{"compound": "(10-1)-oriented Fe8Co2Si surface", "space_group": "C2/m, no. 12", "method": "r²SCAN", "specific surface energy [J m-2]": 2.36}
{"compound": "Ta3Mo4", "space_group": "I4/mmm", "system": "(112) surface", "method": "r²SCAN", "specific surface energy [J m-2]": 3.15}
{"compound": "(111)-oriented MgPt5 surface", "space_group": "Cmmm, no. 65", "method": "r²SCAN", "specific surface energy [J m-2]": 1.87}
{"compound": "(221)-oriented MnPtZn2 surface", "space_group": "Fm-3m, no. 225", "method": "r²SCAN", "specific surface energy [J m-2]": 1.46}
{"compound": "Ni5Rh4", "space_group": "I4/mmm", "system": "(101) surface", "method": "r²SCAN", "specific surface energy [J m-2]": 2.39}
{"compound": "(101)-oriented HfZn8Si7Sb16 surface", "space_group": "I-4, no. 82", "method": "r²SCAN", "remark": "may be polar", "specific surface energy [J m-2]": 0.64}
{"compound": "(0001)-oriented Sn2Ge4Te7 surface", "space_group": "R-3m, no. 166", "method": "r²SCAN+rVV10", "specific surface energy [J m-2]": 0.19}
{"compound": "Y2TlPb3", "space_group": "Amm2", "system": "(113) surface", "method": "r²SCAN", "specific surface energy [J m-2]": 0.64}
{"compound": "(121)-oriented HfRuSi surface", "space_group": "Ima2, no. 46", "method": "r²SCAN", "specific surface energy [J m-2]": 2.49}
{"compound": "ZrTi2O", "space_group": "Cmmm", "system": "(021) surface", "method": "r²SCAN+rVV10", "specific surface energy [J m-2]": 2.22}
{"compound": "(100)-oriented Ni2N surface", "space_group": "P4/mmm, no. 123", "system": "no spin", "method": "r²SCAN", "specific surface energy [J m-2]": 1.51}
{"compound": "(100)-oriented Y8VNi7Bi8 surface", "space_group": "F-43m, no. 216", "method": "r²SCAN", "specific surface energy [J m-2]": 1.09}